1. AcSr2TlS4 in P2/m: r²SCAN+rVV10 [101]-direction electron mass 0.37 m₀, electron effective mass me* along the b direction 0.37 m₀, [10−1]-direction electron mass 4.5 m₀
2. Ni3Ta2Cs3S8 in C2: r²SCAN+rVV10 nearest-neighbour Ni–S distance 2.26 Å, nearest-neighbour Ta–S distance 2.27 Å, nearest-neighbour Cs–S distance 3.44 Å
3. Hf3C2P in P63/mmc: DFT (r2SCAN) Re(ε) at 633 nm 11, imaginary relative permittivity (2nk) at 633 nm 20
4. V2PtCaO8 in P-3m1: DFT (r2SCAN) cohesive energy with SOC 5.47 eV/atom